Simulation summary

formula, space group, case, theory, a*, CIE b*, C* value in CIELAB colour space, flat-surface solar absorptance [%], "T_vis (daylight, 10 nm thick film) [%]", energy width of the hyperbolic regime [eV]
tetragonal YB2C2, P4/mbm, "wavelength: 633, thickness: 10", r²SCAN, 16, 8, 18, 48, 65, 0.13